DFT results

Compound	Space group	System	Theory	Remark	Result
CaAl2Si2	P-3m1	gap: HSE06, wavelength: 365, period: 100, width: 30, height: 150	an index that was given by hand	with an index that was given by hand	WGP transmittance at 365 nm 58 %; optical constant n of the film at a wavelength of 365 nm 4.02; extinction coefficient k of the film at 365 nm 2.49
LaMnBiO	P4/nmm	-	hybrid DFT (HSE06)	-	ΔHf -1.85 eV per atom